DFT results

When LiNaPb2Br5Cl [P1] is calculated with r2SCAN, the directionally averaged hole effective mass (harmonic mean) is 1.343 mₑ and the formation energy referenced to the R3 phases of LiNaPb2Cl6 and LiNaPb2Br6 is 0.956 meV/atom.
We ran r2SCAN on K2TeBr4I2 [No. 12] and found that its directionally averaged hole effective mass (harmonic mean) is 1.260 mₑ.